Relaxed structures from a DFT study of these cases:
- F on N's site with added H near the interface of Al2O3 on GaN(0001)
- F on N's site near the interface of Al2O3 on GaN(0001)

They can include metastable forms and reference structures, such as a clean host or a free molecule. Learned potentials proposed many of the starting structures, and made any amorphous part.

A periodic cell (Al52FGa75H5N74O79, net moment 1 μB), relaxed in r2SCAN:
286
Lattice="11.4785 0 0 -0.4415 11.47 0 -0.3313 -0.3754 23.6772" pbc="T T T"
N 2.536 3.972 0.025
N 7.855 5.489 0.025
N 0.793 10.07 0.033
N 8.726 2.443 0.085
N 10.925 4.765 0.06
N 6.963 8.543 0.144
N 6.534 0.16 0.216
N 0.331 1.67 0.159
N 4.747 6.253 0.159
N 1.682 7.043 0.232
N 3.904 9.349 0.185
N 10.046 7.825 0.289
N 9.151 10.877 0.274
Ga 5.158 1.473 0.658
Ga 2.156 2.171 0.667
Ga 10.464 2.99 0.728
Ga 7.349 3.728 0.657
Ga 4.307 4.452 0.725
Ga 1.208 5.191 0.69
Ga 2.544 10.613 0.737
Ga 8.294 0.721 0.834
Ga 9.574 5.99 0.777
Ga 6.554 6.74 0.763
Ga 3.482 7.558 0.801
Ga 0.342 8.343 0.822
Ga 5.67 9.819 0.817
Ga 10.962 11.325 0.784
Ga 8.682 9.075 0.88
N 5.183 1.437 2.649
N 2.111 2.166 2.639
N 1.201 5.16 2.605
N 10.487 2.945 2.681
N 7.39 3.726 2.658
N 4.301 4.483 2.693
N 9.612 6.009 2.734
N 6.525 6.782 2.726
N 2.539 10.603 2.706
N 10.952 11.354 2.725
N 8.283 0.682 2.76
N 3.42 7.542 2.761
N 0.371 8.295 2.784
N 8.727 9.081 2.806
N 5.647 9.846 2.753
Ga 1.655 6.924 3.22
Ga 3.435 0.922 3.331
Ga 0.348 1.687 3.331
Ga 5.637 3.211 3.32
Ga 2.545 3.936 3.31
Ga 10.926 4.716 3.333
Ga 7.84 5.492 3.346
Ga 4.761 6.259 3.344
Ga 6.506 0.184 3.354
Ga 8.717 2.475 3.35
Ga 10.06 7.791 3.38
Ga 6.955 8.564 3.397
Ga 3.87 9.35 3.367
Ga 0.797 10.104 3.401
Ga 9.176 10.882 3.39
H 1.536 6.244 4.736
N 6.534 0.22 5.304
N 3.437 0.931 5.292
N 0.341 1.734 5.294
N 8.73 2.479 5.309
N 5.644 3.242 5.283
N 2.565 3.927 5.28
N 10.905 4.732 5.298
N 7.861 5.526 5.302
N 4.753 6.299 5.308
N 10.075 7.819 5.34
N 6.965 8.594 5.345
N 3.931 9.428 5.318
N 0.759 10.21 5.344
N 9.179 10.894 5.343
F 1.839 7.815 5.8
Ga 5.19 1.466 5.946
Ga 7.406 3.746 5.949
Ga 4.311 4.498 5.928
Ga 1.193 5.101 5.935
Ga 11.363 -0.002 5.996
Ga 8.291 0.705 5.965
Ga 2.111 2.171 5.968
Ga 10.482 2.964 5.971
Ga 9.62 6.029 5.971
Ga 6.562 6.793 5.957
Ga 8.72 9.113 5.981
Ga 5.684 9.933 5.967
Ga 2.551 10.644 5.987
Ga 3.721 7.703 6.076
Ga 0.143 8.593 6.13
N 8.299 0.691 7.918
N 5.178 1.466 7.895
N 2.097 2.218 7.928
N 10.521 2.978 7.931
N 7.417 3.755 7.899
N 4.319 4.527 7.869
N 1.23 5.302 7.881
N 9.613 6.043 7.917
N 6.551 6.827 7.899
N 8.764 9.109 7.93
N 5.644 9.908 7.914
N 2.534 10.642 7.935
N -0.078 -0.063 7.954
N 3.482 7.602 7.96
N 0.31 8.367 8.011
Ga 8.742 2.473 8.547
Ga 5.639 3.246 8.51
Ga 2.575 4 8.533
Ga 4.796 6.295 8.53
Ga 1.685 7.093 8.547
Ga 6.979 8.634 8.531
Ga 6.521 0.23 8.569
Ga 3.426 0.954 8.591
Ga 0.349 1.699 8.639
Ga 10.914 4.773 8.571
Ga 7.851 5.536 8.567
Ga 10.039 7.8 8.634
Ga 3.881 9.411 8.585
Ga 9.194 10.902 8.593
Ga 0.792 10.139 8.665
N 5.635 3.268 10.436
N 4.793 6.33 10.439
N 6.493 0.269 10.515
N 3.402 0.945 10.546
N 8.745 2.471 10.482
N 2.602 3.996 10.494
N 10.885 4.764 10.544
N 7.822 5.545 10.527
N 1.702 7.051 10.54
N 6.993 8.679 10.461
N 3.861 9.401 10.512
N 9.221 10.903 10.539
N 0.347 1.655 10.633
N 10.064 7.768 10.572
N 0.806 10.047 10.612
Ga 1.23 5.239 11
Ga 10.48 2.95 11.144
Ga 7.395 3.733 11.059
Ga 4.378 4.566 11.082
Ga 6.523 6.881 11.087
Ga 3.494 7.603 11.093
Ga 8.774 9.13 11.116
Ga 5.646 9.942 11.078
Ga 8.286 0.691 11.186
Ga 5.149 1.538 11.178
Ga 2.124 2.235 11.205
Ga 2.543 10.638 11.233
Ga -0.07 -0.173 11.323
Ga 9.541 6.028 11.291
Ga 0.345 8.254 11.261
H 8.319 0.643 12.719
O 1.102 5.049 12.831
O 6.593 7.395 12.849
O 7.316 3.379 12.882
O 4.773 4.787 12.925
O 3.886 7.521 12.896
O 9.076 8.983 12.944
O 5.358 10.007 12.893
O 4.79 1.949 12.953
O 1.838 2.475 13.046
O 10.395 3.018 13.084
O 9.033 6.14 13.147
O -0.248 10.73 13.117
O 2.566 10.853 13.114
O 0.229 7.872 13.173
Al 8.151 7.684 13.678
Al 5.603 3.319 13.752
Al 0.51 3.608 13.789
Al 5.305 8.388 13.814
Al 8.729 2.908 13.887
Al 4.029 6.077 13.921
Al 0.839 6.394 13.939
Al 4.181 10.896 13.942
Al 10.576 9.22 14.083
Al 1.138 11.157 14.326
Al 2.84 2.416 14.529
O 8.649 1.337 14.758
O -0.288 5.243 14.825
O 2.428 6.204 14.762
Al 9.34 5.738 14.919
O 6.969 8.627 14.868
O 5.524 0.481 15.019
O 4.116 3.606 15.003
O 4.256 9.424 14.976
O 5.084 6.862 15.069
O 9.647 7.628 15.113
O 0.416 0.798 15.189
O 3.029 0.767 15.239
O 6.646 2.983 15.233
O 8.974 4.02 15.189
O 0.716 9.638 15.243
O 9.446 10.255 15.239
Al 10.143 0.513 15.375
O 1.354 3.164 15.361
Al 7.017 1.181 15.596
O 7.531 5.946 15.665
Al 7.962 9.646 15.957
Al 6.503 7.322 16.134
Al 7.456 4.226 16.291
Al 4.487 0.849 16.504
Al 2.423 6.498 16.508
Al 0.624 1.989 16.64
Al -0.149 5.072 16.626
O 7.242 11.098 16.562
Al 4.337 3.966 16.73
Al 4.073 9.162 16.663
O 10.318 1.464 16.843
O 2.592 8.22 16.849
O 0.745 6.515 16.894
Al 0.977 9.096 16.893
O 9.737 5.823 16.968
Al 9.621 7.609 17.024
O 7.972 8.276 17.096
O 6.137 1.448 17.213
O 3.804 2.374 17.29
O 5.915 4.53 17.368
O 3.219 5.216 17.418
O 5.33 8.06 17.353
O 10.768 8.9 17.44
O 0.011 3.574 17.516
O 3.974 10.756 17.459
O 8.493 3.822 17.778
Al 9.531 2.453 18.036
Al 7.128 0.366 18.081
O 1.493 1.404 18.132
O 1.555 9.854 18.475
Al 9.056 5.361 18.698
O 8.478 1.18 18.764
Al 3.307 2.318 18.984
O 9.697 7.218 19.007
Al 5.069 7.675 19.064
Al 10.267 9.302 19.119
Al 1.527 -0.023 19.204
Al 5.888 4.64 19.195
O 5.899 10.785 19.25
O -0.635 11.019 19.306
Al 0.309 3.453 19.375
O 2.139 3.674 19.365
Al 2.922 5.323 19.368
O 4.643 6.01 19.42
O 3.741 8.805 19.422
O 8.677 10.118 19.351
Al 4.085 10.644 19.355
O 10.548 2.194 19.497
O 10.69 4.946 19.48
O 1.665 6.639 19.454
O 3.39 0.592 19.591
Al 1.939 8.443 19.648
Al 9.855 0.494 19.674
O 4.812 3.269 19.664
O 7.526 5.22 19.698
Al -0.199 6.665 19.818
O 6.497 8.086 19.936
Al 7.109 9.68 19.86
O 0.113 8.502 20.079
O 1.577 -0.292 21.133
O 6.715 2.051 21.321
O 0.527 3.599 21.293
O 3.039 5.135 21.293
O 3.977 10.608 21.318
O 9.317 0.62 21.405
O 3.407 2.266 21.52
Al 5.237 2.924 21.541
O 8.933 3.841 21.547
O 5.801 4.761 21.522
O 2.038 8.638 21.47
Al 7.593 5.128 21.64
O 10.785 6.319 21.555
O 7.236 9.752 21.631
Al 3.165 0.441 21.666
O 8.022 6.915 21.723
O 4.828 7.633 21.739
O 10.022 9.257 21.733
Al 2.235 3.623 21.817
Al 0.472 9.58 21.759
Al 8.329 2.117 21.876
Al 10.585 4.505 21.851
Al 6.63 8.062 21.883
Al 4.475 5.886 21.972
Al 3.663 8.992 22.006
Al 9.628 7.521 22.138
Al 8.759 10.47 22.134
H -0.021 1.267 22.815
H 6.238 -0.245 22.872
H 1.355 6.734 22.89
N 3.095 0.49 23.633
N 5.257 2.853 23.629

A periodic cell (Al52FGa75H5N74O79, charge +2, net moment 1 μB), relaxed in r2SCAN:
286
Lattice="11.4785 0 0 -0.4415 11.47 0 -0.3313 -0.3754 23.6772" pbc="T T T"
N 2.535 3.981 0.037
N 10.954 4.74 0.027
N 7.824 5.469 0.006
N 0.807 10.112 0.001
N 8.731 2.456 0.099
N 4.763 6.244 0.148
N 6.927 8.546 0.128
N 6.534 0.167 0.221
N 0.34 1.669 0.169
N 1.717 7.028 0.205
N 3.898 9.363 0.16
N 9.145 10.919 0.247
N 10.036 7.821 0.409
Ga 5.152 1.476 0.657
Ga 2.161 2.181 0.673
Ga 10.477 2.979 0.73
Ga 7.331 3.712 0.659
Ga 4.308 4.452 0.727
Ga 1.213 5.188 0.706
Ga 9.548 5.859 0.692
Ga 0.442 8.383 0.701
Ga 2.556 10.634 0.723
Ga 8.285 0.744 0.837
Ga 6.554 6.737 0.755
Ga 3.528 7.568 0.76
Ga 8.586 9.176 0.809
Ga 5.646 9.834 0.809
Ga 10.96 11.334 0.776
Ga 10.042 7.773 2.597
N 5.181 1.431 2.655
N 2.109 2.184 2.654
N 10.502 2.957 2.696
N 7.39 3.72 2.666
N 4.301 4.484 2.703
N 1.217 5.221 2.673
N 9.602 5.942 2.671
N 6.54 6.78 2.72
N 3.465 7.558 2.713
N 0.394 8.323 2.693
N 2.533 10.606 2.696
N 10.95 11.353 2.723
N 8.287 0.68 2.767
N 8.702 9.104 2.755
N 5.65 9.846 2.752
Ga 1.7 6.999 3.101
Ga 3.432 0.924 3.332
Ga 0.352 1.684 3.344
Ga 5.636 3.202 3.323
Ga 2.553 3.947 3.337
Ga 4.777 6.254 3.344
Ga 3.87 9.359 3.347
Ga 6.506 0.182 3.359
Ga 8.723 2.476 3.355
Ga 10.944 4.723 3.355
Ga 7.833 5.483 3.351
Ga 6.952 8.557 3.403
Ga 0.792 10.112 3.401
Ga 9.181 10.884 3.398
H 10.147 7.916 4.576
F 2.034 6.63 5.044
N 6.515 0.183 5.308
N 3.43 0.912 5.292
N 0.339 1.696 5.306
N 8.733 2.471 5.313
N 5.642 3.221 5.285
N 2.548 3.933 5.307
N 10.94 4.755 5.314
N 7.874 5.513 5.301
N 4.794 6.279 5.305
N 6.962 8.589 5.343
N 3.859 9.354 5.303
N 0.765 10.134 5.341
N 9.172 10.883 5.343
N 10.057 7.836 5.578
Ga 4.321 4.486 5.931
Ga 11.368 -0.066 6.01
Ga 8.277 0.69 5.969
Ga 5.183 1.445 5.95
Ga 2.109 2.15 5.978
Ga 10.487 2.94 5.98
Ga 7.402 3.733 5.955
Ga 9.608 5.991 6.016
Ga 6.569 6.787 5.963
Ga 3.61 7.608 6.009
Ga 8.687 9.147 6.046
Ga 5.64 9.887 5.964
Ga 2.534 10.624 5.986
Ga 1.188 5.041 6.057
Ga 0.371 8.407 6.141
N 8.286 0.673 7.916
N 5.168 1.449 7.891
N 2.089 2.197 7.934
N 10.513 2.961 7.934
N 7.41 3.743 7.9
N 4.31 4.509 7.867
N 9.601 6.021 7.945
N 6.54 6.815 7.899
N 3.42 7.566 7.9
N 5.617 9.88 7.904
N 2.518 10.628 7.927
N -0.088 -0.088 7.959
N 1.214 5.26 7.958
N 8.74 9.106 7.969
N 0.322 8.345 8.057
Ga 5.634 3.227 8.513
Ga 4.776 6.285 8.512
Ga 6.504 0.207 8.567
Ga 3.421 0.931 8.595
Ga 0.339 1.676 8.646
Ga 8.73 2.454 8.555
Ga 2.584 3.965 8.565
Ga 10.884 4.745 8.617
Ga 7.832 5.524 8.588
Ga 1.664 7.065 8.598
Ga 10.031 7.794 8.643
Ga 6.956 8.619 8.553
Ga 3.851 9.379 8.563
Ga 9.184 10.895 8.621
Ga 0.781 10.122 8.679
N 5.628 3.252 10.433
N 4.778 6.323 10.42
N 6.479 0.256 10.506
N 3.394 0.923 10.541
N 8.738 2.455 10.485
N 2.599 3.977 10.507
N 7.807 5.534 10.539
N 6.976 8.669 10.473
N 3.844 9.379 10.487
N 0.337 1.64 10.63
N 10.873 4.746 10.569
N 1.697 7.029 10.566
N 10.051 7.755 10.576
N 0.793 10.035 10.621
N 9.211 10.896 10.557
Ga 1.224 5.217 11.021
Ga 7.388 3.718 11.065
Ga 4.378 4.556 11.08
Ga 6.506 6.87 11.103
Ga 3.488 7.592 11.102
Ga 8.76 9.12 11.132
Ga 5.624 9.933 11.079
Ga 8.267 0.678 11.201
Ga 5.136 1.523 11.181
Ga 2.117 2.21 11.204
Ga 10.47 2.929 11.165
Ga 2.534 10.615 11.238
Ga 9.528 6.021 11.307
Ga 0.331 8.24 11.272
Ga -0.52 11.284 11.345
H 8.281 0.624 12.733
O 1.1 5.034 12.841
O 7.317 3.358 12.88
O 4.8 4.788 12.909
O 6.592 7.392 12.86
O 3.905 7.525 12.892
O 5.333 10.023 12.885
O 4.759 1.952 12.953
O 1.833 2.451 13.03
O 9.075 8.977 12.953
O 10.398 3.011 13.095
O -0.254 10.733 13.134
O 2.553 10.827 13.107
O 9.037 6.133 13.152
O 0.223 7.854 13.163
Al 8.151 7.679 13.694
Al 5.61 3.311 13.753
Al 0.524 3.592 13.796
Al 5.307 8.414 13.82
Al 8.728 2.912 13.906
Al 4.063 6.077 13.908
Al 0.854 6.392 13.942
Al 4.161 10.927 13.956
Al 10.575 9.215 14.1
Al 1.142 11.117 14.351
Al 2.875 2.386 14.486
O 2.459 6.191 14.73
O 8.67 1.337 14.763
O -0.266 5.25 14.844
Al 9.36 5.739 14.925
O 6.968 8.636 14.871
O 5.557 0.494 15.012
O 4.13 3.6 14.984
O 4.269 9.447 14.979
O 5.083 6.866 15.086
O 9.63 7.628 15.119
O 3.082 0.732 15.202
O 0.459 0.765 15.25
O 6.664 2.99 15.228
O 8.972 4.036 15.195
O 0.707 9.572 15.234
O 1.394 3.141 15.336
O 9.453 10.271 15.251
Al 10.175 0.531 15.395
Al 7.041 1.189 15.597
O 7.551 5.97 15.696
Al 7.963 9.664 15.951
Al 6.503 7.338 16.145
Al 7.452 4.244 16.29
Al 4.516 0.862 16.497
Al 2.495 6.539 16.458
Al 0.657 2.046 16.645
Al -0.084 5.181 16.639
O 7.248 11.108 16.571
Al 4.319 3.973 16.712
Al 4.108 9.2 16.668
O 10.34 1.588 16.809
O 0.773 6.706 16.763
O 2.667 8.231 16.857
Al 0.959 8.925 16.862
O 9.783 5.841 17.003
Al 9.585 7.618 17.03
O 7.958 8.308 17.113
O 6.153 1.471 17.214
O 3.802 2.377 17.27
O 5.896 4.541 17.355
O 3.184 5.222 17.403
O 5.346 8.082 17.368
O 10.735 8.894 17.438
O 0.145 3.697 17.529
O 4 10.782 17.474
O 8.486 3.853 17.787
Al 9.481 2.46 18.036
Al 7.117 0.368 18.081
O 1.51 1.45 18.156
O 1.531 9.816 18.446
Al 9.057 5.374 18.722
O 8.482 1.165 18.757
Al 3.289 2.314 18.957
O 9.677 7.202 19.041
Al 5.064 7.679 19.066
Al 10.283 9.342 19.093
Al 1.544 -0.033 19.162
Al 5.873 4.635 19.176
O 5.912 10.783 19.26
O -0.627 11.055 19.267
Al 0.332 3.461 19.363
O 2.164 3.684 19.401
Al 2.898 5.343 19.36
O 4.623 6.011 19.416
O 1.614 6.648 19.43
O 8.704 10.127 19.426
Al 4.099 10.655 19.363
O 10.538 2.23 19.463
O 3.743 8.815 19.453
O 3.389 0.591 19.589
O 10.668 4.939 19.591
Al 1.928 8.453 19.634
Al 9.873 0.524 19.675
O 4.82 3.251 19.656
O 7.507 5.226 19.705
Al -0.234 6.695 19.871
O 6.5 8.077 19.943
Al 7.118 9.671 19.857
O 0.086 8.535 20.098
O 1.574 -0.288 21.114
O 6.716 2.039 21.344
O 0.536 3.562 21.297
O 3.01 5.166 21.303
O 3.98 10.625 21.325
O 9.34 0.648 21.407
O 3.418 2.271 21.538
Al 5.234 2.915 21.517
O 5.785 4.75 21.519
O 2.026 8.632 21.463
Al 3.16 0.45 21.649
O 8.92 3.846 21.558
Al 7.574 5.12 21.614
O 10.789 6.352 21.623
O 7.227 9.752 21.636
O 4.821 7.629 21.737
Al 0.47 9.593 21.727
Al 2.24 3.626 21.803
Al 10.591 4.503 21.773
O 8.02 6.911 21.765
O 10.017 9.24 21.809
Al 8.331 2.126 21.884
Al 6.616 8.061 21.862
Al 4.47 5.883 21.954
Al 3.659 8.998 21.969
Al 8.757 10.485 22.096
Al 9.611 7.524 22.205
H -0.01 1.276 22.825
H 6.236 -0.234 22.876
H 1.413 6.665 22.86
N 3.092 0.504 23.636
N 5.252 2.849 23.644

A periodic cell (Al52FGa75H5N74O79, net moment 1 μB), relaxed in r2SCAN:
286
Lattice="11.4785 0 0 -0.4415 11.47 0 -0.3313 -0.3754 23.6772" pbc="T T T"
N 7.874 5.498 0.018
N 0.801 10.104 0.012
N 8.748 2.463 0.094
N 2.535 4.007 0.067
N 10.957 4.789 0.102
N 4.778 6.257 0.115
N 6.973 8.561 0.132
N 3.926 9.397 0.145
N 6.552 0.19 0.212
N 0.346 1.694 0.183
N 1.699 7.071 0.237
N 10.044 7.837 0.267
N 9.166 10.895 0.274
Ga 5.167 1.493 0.663
Ga 2.167 2.199 0.7
Ga 7.361 3.741 0.66
Ga 4.323 4.475 0.729
Ga 6.574 6.754 0.746
Ga 3.541 7.595 0.715
Ga 2.553 10.636 0.726
Ga 8.311 0.741 0.838
Ga 10.48 3.01 0.755
Ga 1.225 5.231 0.759
Ga 9.583 6.006 0.785
Ga 0.331 8.383 0.777
Ga 5.688 9.847 0.799
Ga 10.974 11.347 0.792
Ga 8.69 9.092 0.871
N 3.518 7.593 2.642
N 5.186 1.451 2.654
N 2.115 2.22 2.676
N 10.509 2.975 2.708
N 7.396 3.732 2.662
N 4.305 4.503 2.7
N 1.23 5.278 2.729
N 9.621 6.016 2.739
N 6.552 6.794 2.708
N 0.352 8.341 2.729
N 5.673 9.874 2.736
N 2.544 10.625 2.699
N 10.967 11.373 2.739
N 8.3 0.698 2.764
N 8.736 9.096 2.794
Ga 1.736 7.081 3.046
Ga 3.434 0.946 3.337
Ga 5.638 3.224 3.326
Ga 7.847 5.497 3.347
Ga 4.788 6.28 3.318
Ga 3.899 9.382 3.338
Ga 6.519 0.203 3.355
Ga 0.357 1.7 3.357
Ga 8.728 2.489 3.361
Ga 2.551 3.994 3.364
Ga 10.936 4.747 3.382
Ga 10.058 7.8 3.373
Ga 6.966 8.578 3.388
Ga 0.805 10.108 3.403
Ga 9.186 10.89 3.393
F 2.136 7.468 4.882
N 6.526 0.212 5.306
N 3.409 0.944 5.301
N 0.345 1.676 5.32
N 8.715 2.459 5.318
N 5.617 3.237 5.291
N 2.497 4.04 5.336
N 10.878 4.682 5.331
N 7.847 5.503 5.302
N 4.788 6.289 5.284
N 10.011 7.799 5.325
N 6.957 8.592 5.336
N 3.926 9.428 5.301
N 9.185 10.879 5.344
N 0.783 10.047 5.359
Ga 5.177 1.456 5.95
Ga 4.296 4.513 5.939
Ga 6.566 6.789 5.947
Ga 8.288 0.683 5.967
Ga 2.094 2.204 5.985
Ga 10.469 2.911 5.989
Ga 7.389 3.73 5.953
Ga 9.597 6.001 5.972
Ga 3.703 7.675 5.99
Ga 8.718 9.101 5.976
Ga 5.676 9.921 5.962
Ga 2.543 10.629 5.981
Ga 10.95 11.373 6.002
Ga 1.09 5.119 6.124
H 0.759 6.719 6.089
Ga 0.2 8.349 6.092
N 8.284 0.659 7.92
N 5.167 1.447 7.898
N 2.09 2.189 7.945
N 7.406 3.733 7.904
N 4.301 4.507 7.88
N 9.603 6.012 7.925
N 6.529 6.81 7.892
N 3.401 7.565 7.873
N 8.755 9.083 7.927
N 5.623 9.878 7.909
N 2.524 10.623 7.929
N -0.081 -0.102 7.958
N 10.501 2.935 7.952
N 0.322 8.329 8.01
N 1.201 5.199 8.062
Ga 5.63 3.228 8.512
Ga 4.761 6.286 8.502
Ga 6.968 8.613 8.525
Ga 6.503 0.202 8.568
Ga 3.419 0.925 8.595
Ga 0.34 1.663 8.646
Ga 8.722 2.438 8.557
Ga 2.58 3.945 8.593
Ga 10.865 4.721 8.633
Ga 7.831 5.52 8.567
Ga 1.65 7.034 8.587
Ga 10.034 7.776 8.625
Ga 3.852 9.369 8.555
Ga 9.186 10.873 8.59
Ga 0.786 10.099 8.651
N 5.627 3.25 10.438
N 4.77 6.319 10.417
N 6.477 0.245 10.513
N 8.731 2.441 10.495
N 2.604 3.961 10.542
N 7.805 5.529 10.529
N 6.981 8.661 10.455
N 3.844 9.365 10.488
N 9.211 10.88 10.535
N 3.395 0.918 10.551
N 0.34 1.63 10.643
N 10.857 4.733 10.593
N 1.69 7.021 10.568
N 10.056 7.744 10.568
N 0.797 10.019 10.604
Ga 1.217 5.204 11.015
Ga 7.387 3.713 11.06
Ga 4.377 4.553 11.087
Ga 6.502 6.866 11.079
Ga 3.477 7.58 11.102
Ga 8.762 9.108 11.109
Ga 5.625 9.917 11.068
Ga 8.269 0.658 11.191
Ga 5.139 1.52 11.183
Ga 2.119 2.2 11.229
Ga 10.464 2.913 11.166
Ga 2.534 10.609 11.225
Ga 9.52 6.012 11.303
Ga 0.332 8.232 11.267
Ga -0.52 11.269 11.316
H 8.293 0.591 12.724
O 1.105 5.027 12.85
O 6.574 7.387 12.842
O 7.314 3.371 12.886
O 4.784 4.79 12.922
O 3.87 7.501 12.902
O 9.064 8.966 12.937
O 5.328 9.989 12.883
O 4.78 1.954 12.955
O 1.826 2.448 13.066
O 10.39 2.998 13.101
O -0.258 10.709 13.108
O 2.555 10.843 13.107
O 9.015 6.132 13.153
O 0.219 7.857 13.178
Al 8.129 7.675 13.673
Al 5.603 3.321 13.75
Al 0.504 3.59 13.801
Al 5.286 8.376 13.814
Al 8.723 2.908 13.897
Al 4.019 6.059 13.933
Al 0.834 6.38 13.944
Al 4.166 10.888 13.944
Al 10.563 9.204 14.081
Al 1.127 11.154 14.309
Al 2.841 2.416 14.541
O 8.644 1.335 14.757
O -0.298 5.241 14.831
O 2.418 6.203 14.776
Al 9.332 5.741 14.926
O 6.958 8.622 14.864
O 5.526 0.472 15.012
O 4.11 3.628 14.998
O 4.242 9.416 14.978
O 5.077 6.855 15.072
O 9.648 7.629 15.113
O 0.406 0.8 15.167
O 3.032 0.762 15.236
O 6.639 2.985 15.237
O 8.973 4.019 15.198
O 0.714 9.645 15.24
O 9.437 10.246 15.228
Al 10.135 0.503 15.368
O 1.351 3.163 15.377
Al 7.014 1.178 15.593
O 7.524 5.945 15.661
Al 7.953 9.643 15.952
Al 6.496 7.319 16.134
Al 7.458 4.225 16.3
Al 4.491 0.847 16.5
Al 2.411 6.494 16.523
Al 0.615 1.971 16.632
Al -0.168 5.053 16.63
O 7.246 11.099 16.561
Al 4.35 3.977 16.728
Al 4.062 9.159 16.667
O 10.32 1.422 16.851
O 0.745 6.467 16.936
O 2.573 8.221 16.859
Al 0.979 9.132 16.895
O 9.726 5.83 16.965
Al 9.622 7.617 17.025
O 7.968 8.275 17.091
O 6.138 1.446 17.209
O 3.811 2.382 17.273
O 5.924 4.537 17.379
O 3.242 5.229 17.425
O 5.321 8.058 17.354
O 10.775 8.906 17.437
O -0.048 3.541 17.51
O 3.972 10.758 17.456
O 8.501 3.822 17.779
Al 9.571 2.469 18.025
Al 7.146 0.383 18.08
O 1.501 1.401 18.11
O 1.563 9.876 18.476
Al 9.063 5.366 18.694
O 8.491 1.204 18.762
Al 3.302 2.333 18.961
O 9.703 7.232 19.006
Al 5.074 7.686 19.069
Al 10.268 9.308 19.118
Al 1.53 -0.005 19.206
Al 5.897 4.644 19.209
O 5.905 10.805 19.246
O 2.129 3.684 19.334
O 8.68 10.133 19.337
O -0.629 11.024 19.313
Al 0.309 3.468 19.384
Al 2.927 5.326 19.367
O 4.65 6.021 19.442
O 3.751 8.826 19.428
Al 4.091 10.672 19.35
O 10.565 2.197 19.509
O 10.709 4.963 19.454
O 1.683 6.653 19.463
O 3.392 0.62 19.586
Al 1.947 8.457 19.641
Al 9.861 0.505 19.671
O 4.805 3.275 19.661
O 7.542 5.223 19.698
Al -0.185 6.673 19.805
O 6.509 8.103 19.926
Al 7.114 9.699 19.855
O 0.122 8.511 20.071
O 1.583 -0.262 21.131
O 6.734 2.078 21.329
O 0.542 3.622 21.305
O 3.044 5.135 21.289
O 3.987 10.649 21.305
O 9.326 0.632 21.404
O 3.408 2.292 21.543
Al 5.245 2.935 21.544
O 5.821 4.763 21.499
O 10.796 6.326 21.55
O 2.046 8.669 21.459
O 8.966 3.858 21.563
Al 7.613 5.134 21.636
O 7.245 9.768 21.625
Al 3.167 0.471 21.67
O 8.025 6.924 21.711
O 4.838 7.653 21.722
O 10.026 9.269 21.72
Al 0.479 9.606 21.744
Al 8.351 2.134 21.882
Al 2.239 3.644 21.855
Al 10.609 4.523 21.892
Al 4.495 5.897 21.928
Al 6.64 8.077 21.873
Al 3.679 9.026 21.97
Al 9.631 7.531 22.118
Al 8.768 10.484 22.134
H -0.001 1.293 22.838
H 6.254 -0.205 22.867
H 1.343 6.71 22.892
N 3.098 0.521 23.643
N 5.267 2.871 23.632
